Calculated properties

B20 osmium monosilicide was studied in DFT (PBEsol), where its median of the energy distribution of optical transitions equals 2.729 eV.
Within DFT (PBEsol), In$_{5}$PAs$_{3}$Sb (space group Imm2) is found to have a Debye temperature Θ$_{D}$ from the average sound velocity of 233.5 K.